First-principles data

tetragonal Mo5NbW2 [P-4m2, tetragonal] | PBEsol (remark: doubtful) | mixing energy relative to Nb3W and Mo3W in the Pm-3n structure: -16.95 meV atom⁻¹